Compound	System	Functional	Remark	Binding energy Eb of the carbon 1s level with respect to the vacuum level of the surface without adsorbates (calibrated to one measured line) [eV]
fluorinated monoclinic HfO2(001), with 7.6 bridging F per nm²	C atom (in C6H15O3Si; bonded to 2 H, O and C; one of 3 alike) of reacted Si(OEt)4 (split into C6H15O3Si (on Hf and O) and C2H5O (on Hf)), coverage 0.95 per nm²	r2SCAN ΔSCF on r2SCAN+rVV10 geometries	its lab check passed, but had no case like this; one of several forms of this termination; the surface is metastable, as it has a lower form; other products may be lower	292.19